near-interfacial V_O in an amorphous Y₂O₃/SiO₂ bilayer, both layers amorphous, at a depth of 4.3 Å in amorphous SiO₂ from interface 1, 2-fold coordinated by Si | TASK (remark: one site in one model; a metastable level in HSE06; not converged with the cell's size; the same calculation in HSE06 missed its lab check) | (+2/+1) charge transition level above the VBM of amorphous Y₂O₃ 2.11 eV